First-principles data

the study of a defect (r2SCAN+rVV10, along one configuration coordinate) run on Li2CuI3 (space group Cmc21, no. 36), Te substituting for I (TeI) finished: room-temperature linewidth of the acceptor emission band = 0.30 eV, total Huang-Rhys (HR) factor of the defect centre = 8.5
the study of a defect (r2SCAN, along one configuration coordinate) run on Li5CuS3 (space group C2/c, no. 15), Ni substituting for Cu (NiCu) finished: room-temperature linewidth of the acceptor emission band = 0.39 eV, total Huang-Rhys (HR) factor of the defect centre = 8.4
the study of a defect (r2SCAN, along one configuration coordinate) run on BaCN2 (space group I4/mcm), B on C's site finished: room-temperature linewidth of the acceptor emission band = 0.49 eV, total Huang-Rhys (HR) factor of the defect centre = 13.2
the study of a defect (r2SCAN+rVV10, along one configuration coordinate) run on PtGeSbS4Cl3 (space group P-1, no. 2), Ga substituting for Ge (GaGe) finished: room-temperature linewidth of the acceptor emission band = 0.39 eV, total Huang-Rhys (HR) factor of the defect centre = 18.1